Calculated properties

Formula	System	Method	Remark	Result
fcc Ir(100) surface with one N adatom per surface cell	cell cross-section parallel to the surface: 118 Å²	r²SCAN + Boltzmann transport	this method missed its lab check	diffuse scattering fraction 1 - p (0 for specular scattering) 0.442; Δρ·d per surface, thick-film limit 3.28 μΩ cm nm; diffuse scattering cross-section per defect, σ_diff 20.7 Å²; Δ(ρt) relative to the clean surface, per defect per nm² 1.54 μΩ cm nm
Al-terminated θ-CuAl2(100) roughened by a half-monolayer strip of its own atoms between two straight steps	cut with its top layer 1.09 Å above the next (Al) layer, steps about 12.0 Å apart, 115 Å² surface cell	LAK + Boltzmann transport	the same calculation in r2SCAN missed its lab check on pure metals; the bare face reconstructs in this cell	diffuse scattering fraction 1 - p (0 for specular scattering) 0.805; resistivity increase due to surface scattering times film thickness, per surface, for thick films, averaged over the direction of current flow 11.98 μΩ cm nm; thickness times the resistivity added by one surface of a thick film, for [001] current running along the steps 9.68 μΩ cm nm; product of film thickness and extra resistivity from each surface of a thick film, in the [010] direction across the step edges 14.27 μΩ cm nm
fcc Cu(111) with one adsorbed Al atom per cell	89 Å² surface cell	r²SCAN + Boltzmann transport	this method missed its lab check	diffuse scattering fraction 1 - p (0 for specular scattering) 0.431; Δρ·d per surface, thick-film limit 5.03 μΩ cm nm; diffuse scattering cross-section per defect, σ_diff 20.5 Å²; Δ(ρt) relative to the clean surface, per defect per nm² 2.40 μΩ cm nm
Al-terminated CsCl-type NiAl(100) with 7.6 H atoms per nm², deposited at random and annealed	sample-averaged (N = 2), 131 Å² surface area per cell	LAK + Boltzmann transport	the same calculation in r2SCAN missed its lab check on pure metals	diffuse scattering fraction 1 - p (0 for specular scattering) 0.466; Δρ·d per surface, thick-film limit 5.26 μΩ cm nm